AgSeO3 (P-1, #2), free-standing 2D crystal, 1 layer thick / HSE06+D3(BJ) / calculated minimum direct energy gap: 1.482 eV
TiTa6Nb2 (P-3m1), (11-20) surface, 4.6 Å film / HSEsol / near-Fermi-level density of states (DOS, window half-width ≈ 0.2 eV): 1.109 states/eV per atom
NaAlF4 (P2_1/m, #11) / SCAN0 / calculated max. energy gap near EF: 10.21 eV / calculated energy gap between occupied and unoccupied states: 10.21 eV
BaPdO3(100) (C2/m, #12), 19.5 Å thick / r2SCAN+rVV10 / VBM depth below vacuum: 4.02 eV
Sr2Pt4CuAl3 (P-4m2, #115), V_Al^{×} defect (4-fold site), supercell size: 30 atoms, reference: pure elements / MS0 (remark: doubtful: it includes the strain energy of another functional's geometry) / E_f: 2.24 eV
rhombohedral BiFeO3 (R3c, #161), Co_Fe defect, substitution level 1/6 / r2SCAN / total magnetization of the cell: 1.004 μB / maximum spin magnetic moment on a single atom: 3.954 μB
Cs4BiSbO5 (Cm) / r2SCAN / E_form: -1.58 eV/atom
SrLa2Sn2 (P4/mbm, #127) / HSE06 / calculated bandgap energy: 0.00 eV
infinite-layer CaCuO2 / r2SCAN / cell volume per atom: 11.7 A^3/atom
CdHg2S3 (I-4m2, #119), V_S^{×} defect (next to 2 Cd and 2 Hg), 30-atom supercell / LDA / calculated max. energy gap near EF: 0.678 eV / calculated energy gap between occupied and unoccupied states: 0.678 eV
Zr5N5O2 (C2/m, #12), V_N^{×} defect (5-fold site), supercell size: 36 atoms, reference: pure elements / PBEsol / E_f: 3.35 eV
ScCu4Sn (F-43m, #216), Li_Cu defect, substitution level 1/16 / r2SCAN / ΔE_sub: -0.11 eV
Ca3Ag2F8(100) (P2/m, #10), 6.7 Å thick / LDA / VBM depth below vacuum: 6.23 eV
CoC6N6H3 (P-31m, #162) / PBEsol+DMFT / maximum PM-phase persistent d-shell moment: 0.011 μB / largest unscreened (instantaneous) d-shell local moment: 1.258 μB
Tl4InI5, (010) film, about 10 Å thick, with Na for the outermost In / r2SCAN / calculated bandgap energy: 2.35 eV
Sr2Ir (Fm-3m, #225) / PBEsol / near-Fermi-level density of states (DOS, window half-width ≈ 0.2 eV): 0.876 states/eV per atom / mean Fermi velocity ⟨vF⟩: 3.621 10⁵ m/s
Ga6AlAs4Sb3 (P1, #1), Ga_Sb^{×} defect (site 3 of 3), supercell size: 28 atoms, reference: pure elements / PBEsol (remark: doubtful) / E_f: 1.11 eV
HfWTi2O8, slab model of the (100) surface, t_film ≈ 10 Å, surface ∥ parent {100}_tet, S replacing the outermost O / HSE06 / maximum spin magnetic moment on a single atom: 0.768 μB
Ta6PdPt (Pm-3, #200) / EAM (force field) / bulk modulus B0: 171 GPa
Hf3S3Se2Te (R3, #146) / HSE06+D3 / calculated minimum direct energy gap: 2.026 eV
K2NbRuO6 (Fm-3m), neutral K vacancy, 30-atom cell, from the pure elements / r2SCAN+rVV10 / E_f: 4.20 eV
K2PdS2(010) (Cmc2_1, #36), 17.2 Å thick / HISS+SOC / electron affinity (EA): 2.28 eV
Zr3VIn2C2 (P3m1, #156) / MACE-MPA-0 (machine-learned potential) / G_Hill: 67.48 GPa / aggregate Young's modulus Y (VRH): 172.6 GPa / elastic constant C11: 224.0 GPa / elastic constant C12: 88.81 GPa / elastic constant C13: 79.55 GPa / elastic constant C33: 225.4 GPa
Fe2Ni3Cu (P4/mmm), (110) surface, 5.3 Å film / HSE06 / calculated bandgap energy: 0.00 eV